{"compound": "ε-Bi2O3", "space_group": "No. 56", "system": "sodium at an interstitial site", "method": "the study of a defect (r2SCAN, against HSE06's band edges, with one trapped carrier's self-interaction removed)", "defect formation energy at mid-gap under the most favorable growth conditions [eV]": 0.76, "formation energy of the interstitial with the Fermi level at midgap, referenced to the pure element [eV]": -0.89}
{"compound": "cubic O4Sc2Zn", "space_group": "No. 227", "system": "hydrogen at an interstitial site", "method": "the study of a defect (r2SCAN, against HSE06's band edges)", "defect formation energy at mid-gap under the most favorable growth conditions [eV]": 0.79}
{"compound": "orthorhombic IPrTe", "space_group": "No. 59", "system": "lithium at an interstitial site", "method": "the study of a defect (r2SCAN+rVV10, against HSE06's band edges)", "defect formation energy at mid-gap under the most favorable growth conditions [eV]": -0.74, "formation energy of the interstitial with the Fermi level at midgap, referenced to the pure element [eV]": -1.79}
{"compound": "monoclinic Al3N4Sc", "space_group": "No. 8", "system": "beryllium at an interstitial site", "method": "the study of a defect (r2SCAN, against HSE06's band edges)", "defect formation energy at mid-gap under the most favorable growth conditions [eV]": 0.62, "formation energy of the interstitial with the Fermi level at midgap, referenced to the pure element [eV]": 0.55}
{"compound": "tetragonal Ag2MgSiTe4", "space_group": "No. 121", "system": "tin dopant on a tellurium site", "method": "the study of a defect (r2SCAN+rVV10, against HSE06's band edges)", "defect formation energy at mid-gap under the most favorable growth conditions [eV]": 2.13}
{"compound": "trigonal Te", "space_group": "P3121", "system": "interstitial Co", "method": "the study of a defect (r2SCAN+rVV10, against HSE06's band edges)", "defect formation energy at mid-gap under the most favorable growth conditions [eV]": 1.54, "formation energy of the interstitial with the Fermi level at midgap, referenced to the pure element [eV]": 0.96}
{"compound": "orthorhombic S3Sc2", "space_group": "No. 70", "system": "magnesium dopant on a scandium site", "method": "the study of a defect (r2SCAN, against HSE06's band edges, with one trapped carrier's self-interaction removed)", "defect formation energy at mid-gap under the most favorable growth conditions [eV]": 0.62}
{"compound": "triclinic O3W", "system": "hydrogen at an interstitial site", "method": "the study of a defect (r2SCAN, against HSE06's band edges)", "defect formation energy at mid-gap under the most favorable growth conditions [eV]": -0.93}
{"compound": "tetragonal Ca3O8Ta2", "space_group": "No. 88", "system": "copper at an interstitial site", "method": "the study of a defect (r2SCAN, against HSE06's band edges)", "defect formation energy at mid-gap under the most favorable growth conditions [eV]": 2.18, "formation energy of the interstitial with the Fermi level at midgap, referenced to the pure element [eV]": 2.18}
{"compound": "stannite CuInS4Zn2", "system": "manganese dopant on an indium site", "method": "the study of a defect (r2SCAN, against HSE06's band edges)", "defect formation energy at mid-gap under the most favorable growth conditions [eV]": 0.08}
{"compound": "orthorhombic N3TaZr", "space_group": "No. 62", "system": "germanium dopant on a zirconium site", "method": "the study of a defect (r2SCAN, against HSE06's band edges)", "defect formation energy at mid-gap under the most favorable growth conditions [eV]": 3.17, "defect formation energy E_f (most stable site, EF at mid-gap, growth conditions favoring the defect) [eV]": 3.17}
{"compound": "α-O5TiY2", "system": "cobalt at an interstitial site", "method": "the study of a defect (r2SCAN, against HSE06's band edges)", "defect formation energy at mid-gap under the most favorable growth conditions [eV]": 1.59, "formation energy of the interstitial with the Fermi level at midgap, referenced to the pure element [eV]": 1.59}
{"compound": "tetragonal CdGe2P4Zn", "space_group": "No. 82", "system": "aluminum dopant on a germanium site", "method": "the study of a defect (r2SCAN, against HSE06's band edges)", "defect formation energy at mid-gap under the most favorable growth conditions [eV]": 0.03, "defect formation energy E_f (most stable site, EF at mid-gap, growth conditions favoring the defect) [eV]": 0.03}
{"compound": "cubic GeSc2Se4", "space_group": "No. 227", "system": "vanadium dopant on a scandium site", "method": "the study of a defect (r2SCAN+rVV10, against HSE06's band edges)", "defect formation energy at mid-gap under the most favorable growth conditions [eV]": -0.11}
{"compound": "triclinic In4O12Sn3", "space_group": "No. 2", "system": "selenium at an interstitial site", "method": "the study of a defect (r2SCAN, against HSE06's band edges)", "defect formation energy at mid-gap under the most favorable growth conditions [eV]": 1.41, "formation energy of the interstitial with the Fermi level at midgap, referenced to the pure element [eV]": 1.41}
{"compound": "cubic HgMg3Te4", "space_group": "No. 215", "system": "zinc at an interstitial site", "method": "the study of a defect (r2SCAN+rVV10, against HSE06's band edges)", "defect formation energy at mid-gap under the most favorable growth conditions [eV]": 1.09, "formation energy of the interstitial with the Fermi level at midgap, referenced to the pure element [eV]": 0.34}
{"compound": "monoclinic O24Ti7Zr5", "space_group": "No. 7", "system": "chlorine at an interstitial site", "method": "the study of a defect (r2SCAN, against HSE06's band edges)", "defect formation energy at mid-gap under the most favorable growth conditions [eV]": 4.47, "formation energy of the interstitial with the Fermi level at midgap, referenced to the pure element [eV]": 3.27}
{"compound": "YPtSb", "space_group": "F-43m", "system": "interstitial H", "method": "the study of a defect (r2SCAN+rVV10, against HSE06's band edges)", "defect formation energy at mid-gap under the most favorable growth conditions [eV]": 1.47}
{"compound": "rock-salt MgS", "space_group": "No. 225", "system": "potassium dopant on a magnesium site", "method": "the study of a defect (r2SCAN, against HSE06's band edges, with one trapped carrier's self-interaction removed)", "defect formation energy at mid-gap under the most favorable growth conditions [eV]": 1.10}
{"compound": "Hg3SeS2", "space_group": "Cc", "system": "interstitial O", "method": "the study of a defect (r2SCAN+rVV10, against HSE06's band edges)", "defect formation energy at mid-gap under the most favorable growth conditions [eV]": 1.37, "formation energy of the interstitial with the Fermi level at midgap, referenced to the pure element [eV]": -0.29}
{"compound": "cubic SeTe3Zn4", "space_group": "No. 215", "system": "phosphorus at an interstitial site", "method": "the study of a defect (r2SCAN+rVV10, against HSE06's band edges)", "defect formation energy at mid-gap under the most favorable growth conditions [eV]": 2.54, "formation energy of the interstitial with the Fermi level at midgap, referenced to the pure element [eV]": 2.54}
{"compound": "cubic MgNd2Se4", "space_group": "No. 227", "system": "hydrogen at an interstitial site", "method": "the study of a defect (r2SCAN+rVV10, against HSE06's band edges)", "defect formation energy at mid-gap under the most favorable growth conditions [eV]": 1.13}
{"compound": "Sr5Ga6O14", "space_group": "P21/c", "system": "La on Sr's site", "method": "the study of a defect (r2SCAN, against HSE06's band edges)", "defect formation energy at mid-gap under the most favorable growth conditions [eV]": -0.85}
{"compound": "tetragonal Ba3O12SrTi4", "space_group": "No. 107", "system": "vanadium dopant on a titanium site", "method": "the study of a defect (r2SCAN, against HSE06's band edges)", "defect formation energy at mid-gap under the most favorable growth conditions [eV]": -0.18}
{"compound": "cubic Mg3Te4Zn", "space_group": "No. 215", "system": "bismuth dopant on a tellurium site", "method": "the study of a defect (r2SCAN+rVV10, against HSE06's band edges)", "defect formation energy at mid-gap under the most favorable growth conditions [eV]": 1.45}
{"compound": "InGa7Sb8", "space_group": "F-43m", "system": "Cr on Ga's site", "method": "the study of a defect (r2SCAN+rVV10, against HSE06's band edges)", "defect formation energy at mid-gap under the most favorable growth conditions [eV]": 1.27, "defect formation energy E_f (most stable site, EF at mid-gap, growth conditions favoring the defect) [eV]": 1.27}
{"compound": "tetragonal O4Pb3", "system": "gallium at an interstitial site", "method": "the study of a defect (r2SCAN, against HSE06's band edges)", "defect formation energy at mid-gap under the most favorable growth conditions [eV]": 3.85, "formation energy of the interstitial with the Fermi level at midgap, referenced to the pure element [eV]": -0.35}
{"compound": "C5H7ON3S·3H2O", "space_group": "P-1", "system": "Sb on S's site", "method": "the study of a defect (r2SCAN+rVV10, against HSE06's band edges)", "defect formation energy at mid-gap under the most favorable growth conditions [eV]": 2.56}
{"compound": "Sr2Zr7O16", "space_group": "R-3", "system": "interstitial Br", "method": "the study of a defect (r2SCAN, against HSE06's band edges, with one trapped carrier's self-interaction removed)", "defect formation energy at mid-gap under the most favorable growth conditions [eV]": 4.53, "formation energy of the interstitial with the Fermi level at midgap, referenced to the pure element [eV]": 3.45}
{"compound": "cubic Al5O12Sc3", "space_group": "No. 230", "system": "oxygen vacancy", "method": "the study of a defect (r2SCAN, against HSE06's band edges)", "defect formation energy at mid-gap under the most favorable growth conditions [eV]": -0.96}
{"compound": "Na6ZnS4", "space_group": "P63mc", "system": "P on S's site", "method": "the study of a defect (r2SCAN+rVV10, against HSE06's band edges)", "defect formation energy at mid-gap under the most favorable growth conditions [eV]": 1.54}
{"compound": "orthorhombic GaNb3O9", "space_group": "No. 26", "system": "cobalt at an interstitial site", "method": "the study of a defect (r2SCAN, against HSE06's band edges)", "defect formation energy at mid-gap under the most favorable growth conditions [eV]": -2.02, "formation energy of the interstitial with the Fermi level at midgap, referenced to the pure element [eV]": -2.02}